Computed values

1. monoclinic TaPtSe₄ [#10]: PBE+D3(BJ) enthalpy of formation -0.44 eV/atom